First-principles data

At the r2SCAN level, AlB3N4 (P-4m2) (under uniaxial strain of +3% in the [110] direction) shows an average transverse strain of -0.660 %.
At the r2SCAN level, ScNiGe (P-62m) shows a room-temperature resistivity of 28 uOhm cm.